Computed values

[r2SCAN meta-GGA] CaNiSiN [P4/nmm]: shear modulus = 64.3 GPa, Young's modulus = 165 GPa, Poisson ratio = 0.28, density = 4.20 g/cm³, hydrostatic bulk modulus = 126 GPa, universal anisotropy index = 0.34
[r2SCAN meta-GGA] Y4Rh3Au [P4/mmm]: shear modulus = 35.2 GPa, Young's modulus = 95.3 GPa, Poisson ratio = 0.35, density = 8.62 g/cm³, hydrostatic bulk modulus = 109 GPa, universal anisotropy index = 0.08